{"compound": "diffusion of the pair of substitutional Al and a vacancy on Si sites along the (114)[1-10] symmetric tilt grain boundary in C11b WSi2", "method": "r2SCAN", "remark": "not checked against measurements", "segregation energy of the defect from the WSi₂ lattice interior (negative = trapped at the boundary) [eV]": -2.00}